Computed values

1. B-doped Si3Ge (P-4m2, 6.25% of Ge sites substituted, 7.5×10²⁰ cm⁻³), ordered alloy supercell, periodic charge-neutral doping, pristine r2SCAN lattice constants, SOC not included: LAK on r2SCAN geometries (remark: the same calculation in HSE06 missed its lab check) optical effective mass (undoped host with as many holes in rigid bands) 0.359 m_e, unscreened plasma energy (undoped host with as many holes in rigid bands) 1.70 eV
2. WCl5* + B* → WCl4* + BCl* on W(110): optB88-vdW//rev-vdW-DF2 (remark: the same calculation in rev-vdW-DF2 missed its lab check; the barrier may be far too high, as the path may not begin at the reactant's lowest pose; only an estimate, as no saddle converged) activation barrier from the separately adsorbed reactants 0.51 eV
3. [Ba(OH)(H2O)6]⁺ in aqueous solution, capped octahedral, singlet: ωB97M-V/SMD//B3LYP-D4 with 12 explicit outer waters total intrinsic atomic orbital charge on the outer waters 0.16 e
4. Si2N2O glass, one Ne atom, at rest in the lowest-energy site of one cell, centered 2.45 Å from the nearest atom of the pristine glass, shortest contact Ne–O 2.51 Å: r2SCAN+rVV10 (remark: a learned potential made the glass) Bader charge of Ne -0.03 e, largest displacement of an atom of the glass 0.07 Å, strain energy of the glass 0.03 eV
5. the reaction Ru(OH)* → RuO* + H* on Ru(10-15): rev-vdW-DF2 (remark: this method puts whole depositions too far uphill) reaction energy (each species adsorbed separately) -0.45 eV
6. aqueous Ge(SiH3)F2-SiH3 + OH⁻ reaction (Ge–Si cleavage, SiGe cluster model), 3 extra explicit H2O, [etchant] = 1 M, associative pathway: ωB97M-V/SMD//B3LYP-D4 (remark: this method missed its lab check) Gibbs energy of the reactant complex relative to the separated reactants (25 °C) 20.0 kJ/mol, Gibbs energy of the intermediate relative to the separated reactants (adduct, 25 °C) -45.2 kJ/mol, Gibbs energy of the second transition state relative to the separated reactants (Ge-Si breaks and H transfer, 25 °C) 74.4 kJ/mol, Gibbs energy of the product complex relative to the separated reactants (25 °C) -81.7 kJ/mol
7. P_Si substitutional defect at the Σ5 (310)[001] symmetric tilt GB in CoSi2 (fluorite), one solute per 0.89 nm² of boundary area: r2SCAN (remark: not checked against measurements) segregation energy from a substitutional site in bulk CoSi2 (negative if bound) (most stable site) -0.59 eV
8. amorphous InGaO_x (In/Ga = 1/2), O atom (bonded to 2 In and 2 Ga at 2.03 to 2.12 Å), quenched sample no. 2, free of defects: LAK on r2SCAN geometries (remark: such values missed their lab check; a learned potential made the glass) quadrupole coupling C_Q of ¹⁷O -2.20 MHz
9. reaction Al(N(CH3)2)2* + TiCpCl3* → Al(N(CH3)2)2Cl* + TiCpCl2* on Al-terminated Al3Ti(110): RPBE//rev-vdW-DF2 activation barrier from the separately adsorbed reactants 0.74 eV
10. amorphous phase of InGaZnO4 (270 K/ps quench), O atom (bonded to 2 In and 1 Ga; 3.80 Å from the defect) at an O vacancy (charge 0; the missing O was bonded to 2 In and 1 Ga; nearest metals Ga at 1.7 Å, In at 2.0 Å, In at 2.5 Å, Zn at 2.9 Å and In at 3.0 Å): r2SCAN (remark: not checked against measurements; a learned potential made the glass; with the core hole its sign may differ) initial-state O 1s binding-energy shift (relative to its element's mean in the defect-free film) -0.18 eV, initial-state O 1s binding-energy shift (relative to the same atom without the defect) 0.08 eV
11. monoclinic rhodium(III) bromide [C2/m, no. 12]: r2SCAN+rVV10//rev-vdW-DF2 (remark: has imaginary modes; on a k-mesh that can miss the band edges) calculated band gap 1.43 eV
12. gas-phase dissociative electron attachment e⁻ + WF5(NHtBu) → WF4(NHtBu)⁻ + F: PBE0-D3(BJ)//ωB97X-D3(BJ) (remark: not checked against measurements) thermochemical threshold energy at 0 K 2.91 eV
13. beta-Ga2O3 [C2/m], F on O's site next to N on O's site, charge +1, spin 1/2, on the O site with 3 Ga at a mean 1.91 Å and the O site with 3 Ga at a mean 1.87 Å, about C1 symmetry: DD-PBE0 on HSE06 geometries net spin on all the F atoms 0.00 electrons, net spin on all the Ga atoms -0.01 electrons, net spin on all the N atoms 0.89 electrons, net spin on all the O atoms 0.12 electrons
14. amorphous Si3N4 with 4.3 NH2 and 4.3 NH per nm², reaction [C4H10O3Si]H* + RuO4 → [C4H10O3Si]ORuO2(OH)* at a full inhibitor layer of butyltrihydroxysilane (bound by Si(nBu)(OH)3 + NH2* → SiC4H11O3* + NH3; 3.4 per nm²), less one molecule per cell,, 1.16 nm² cell, gas at 10 Pa: transition-state theory on optB88-vdW//r2SCAN+rVV10 (remark: not checked against measurements; its edge-sharing tetrahedra may be unusually reactive; one patch of a glass that a learned potential made; the reference layer relaxed to a lower form; the slab has a lower form; with estimated vibrations) Arrhenius activation energy of the reaction from the adsorbed state (250 °C) 1.23 eV, log10 of the rate constant of the reaction from the adsorbed state in s⁻¹ (250 °C) 0.8, log10 of the reverse rate constant in s⁻¹ (250 °C) 0.3, log10 of the reaction probability per collision (250 °C) -7.0
15. the reaction 3 AlH3(N(CH3)3)(g) + Ni(CO)4(g) → NiAl3(s) + 3 N(CH3)3(g) + 4 CO(g) + 9/2 H2(g): CCSD(T) with measured sublimation enthalpies and rev-vdW-DF2's formation energy of the solid reaction enthalpy at 298 K 0.54 eV
16. Si(110) with a monolayer of H (one on each outermost Si atom), etch step (*Si)(*SiH)2SiH + HCl(g) → (*SiH)2SiHCl + *SiH (HCl breaking the Si-Si back bond), 1.25 nm² surface cell: r2SCAN+rVV10 (remark: this method missed its lab check on barriers) activation barrier (from the adsorbed state) 2.17 eV, transition-state energy (relative to the separated reactants) 2.03 eV, reverse barrier 2.43 eV, overall barrier (largest rise from any state to a later one) 2.17 eV
17. dissociation of gaseous CF3CH2 into CF3 and CH2, parent molecule: 2,2,2-trifluoroethyl radical: CCSD(T)//ωB97X-D3(BJ) (remark: not checked against measurements) bond dissociation energy at 0 K 4.58 eV
18. calcium-doped Hf0.5Zr0.5O2 in the polar Pca2_1 phase, Ca on 6.25% of cation sites with compensating V_O on 3.12% of O sites, (001) layer strained biaxially by -2%, random alloy modelled by a single Hf15Zr15Ca2O62 SQS, no domain walls, long axis as 1 and polarization direction as 3, fluorite taken as the nonpolar reference: r2SCAN (remark: not checked against measurements) piezoelectric constant d33,f of a clamped film (along its normal) -1.12 pm/V
19. amorphous HfO2 with 6.7 OH/nm², reaction [C4H9S]* + MoO2Cl2 → Cl* + [C4H9S]MoO2Cl at a full inhibitor layer of butanethiol (bound by BuSH + OH* → C4H9S* + H2O; 3.3 per nm²), 1.19 nm² supercell: optB88-vdW//r2SCAN+rVV10 (remark: not checked against measurements; one patch of a glass that a learned potential made; the separated products may be too high) reaction energy (from the separated reactants to the separated products) -0.16 eV
20. Cl atom loss from gas-phase TaF3Cl⁻ to give TaF3⁻: ωB97M-V//ωB97X-D3(BJ) (remark: not checked against measurements) dissociation energy at 0 K 5.39 eV
21. fcc aluminum, titanium at a substitutional site: RPBE (remark: the same calculation in PBEsol missed its lab check) relaxation volume -0.6 Å³, slope of the formation energy with tensile biaxial strain in the (111) plane 3 meV/%, slope of the formation energy with tensile strain under uniaxial stress along [100] 1 meV/%
22. amorphous phase of In-Ga-Zn-O with 3:1:2 cation stoichiometry, O atom (neighbours Ga at 1.83 Å (which has 4 O), Ga at 2.02 Å (4 O), Zn at 2.12 Å (4 O), In at 2.14 Å (5 O); 1.69 Å from the defect) at an O vacancy (charge +2; the missing O was bonded to 1 In, 1 Ga and 2 Zn; nearest metals Ga at 1.9 Å, In at 2.4 Å, Zn at 2.4 Å, Zn at 2.9 Å and Zn at 3.0 Å), broadening width 1 eV, energies corrected to reproduce the experimental peak in ZnO: r2SCAN with a full core hole (remark: not checked against measurements; a learned potential made the glass; includes a lasting rearrangement of the glass) peak cross-section of the O K-edge absorption (1st of 3 peaks) 1.08 Mb, peak cross-section of the O K-edge absorption (2nd of 3 peaks) 0.84 Mb, peak cross-section of the O K-edge absorption (3rd of 3 peaks) 0.39 Mb
23. the aqueous cleavage of the Si-F bond of Si(OH)3-F by OH⁻, 3 further explicit waters, etchant at 1 mol/L, associative path: DLPNO-CCSD(T)/CBS//B3LYP-D4 plus ωB97M-V/SMD solvation (remark: this method missed its lab check; the change with temperature is unreliable) log10 of the Eyring rate per bond in s⁻¹ (80 °C, 1 mol/L of etchant) 4.8
24. α-cristobalite SiO2(101) with 4.9 single silanols per nm², N atom (in C12H29HfN3; bonded to 2 C and Hf; N-C 1.46 Å, N-Hf 2.02 Å; one of 2 alike) of the adsorbed product of the step O-Hf(NEt2)3* + H → O-Hf(NEt2)2(NEtCHMe)* + H2 (earlier: Hf(NEt2)4 binds at O-H and loses NEt2 as HNEt2), coverage 0.61 per nm²: r2SCAN+rVV10 (remark: the product may have lower forms) height above the adsorbate-free surface's top heavy atom 2.5 Å